DFT results

Cs2Rb3KAt6 (Cm) was studied in PBE0 (remark: doubtful: it includes the strain energy of another functional's geometry), where its ΔH_mix relative to CsK₂At₃ (P3̄m1) and CsRb₂At₃ (P3̄m1) equals 0.854 meV per atom.